a mean-field microkinetic model on optB88-vdW//rev-vdW-DF2 (worse than guessing on published processes) gives thermal Mo(C6H6)2/SiHCl3/H2 ALD of MoSi2 on tetragonal MoSi2(110) with Mo/Si termination (doses: 10 Pa for 2 s then 100 Pa for 10 s then 100 Pa for 10 s, with 5 s purges) (remark: this model missed its lab check; the model has no sink for the precursor's carbon, so any that stays limits growth; some by-products' volatility is assumed; no growth of MoSi2, with solid SiC favoured; that may be false, as this functional puts deposition too far uphill) a net Mo gain per ALD cycle at a substrate temperature of 200 °C of 0.070 atoms/nm² and a net Si gain per ALD cycle at a substrate temperature of 200 °C of 0.14 atoms/nm².